Computed values

HBr-modified Si(100) (1.7 HBr nm⁻² added to the bare p(2×2) buckled-dimer surface), recoil ejection of SiBr from the surface, one run with SiBr recoiling as a unit at an initial 18.89 eV along the outward normal, bound to the surface by 3 Si–Si bonds, its Si starting 2.08 Å below the uppermost atom, 1.18 nm² supercell at 0 K by r2SCAN molecular dynamics -> attractive force drawing SiBr back to the surface after 72.46 fs 1.61 eV/Å, attractive force drawing SiBr back to the surface after 84.42 fs 1.07 eV/Å, attractive force drawing SiBr back to the surface after 96.98 fs 0.70 eV/Å, attractive force drawing SiBr back to the surface after 110.08 fs 0.42 eV/Å, attractive force drawing SiBr back to the surface after 123.28 fs 0.22 eV/Å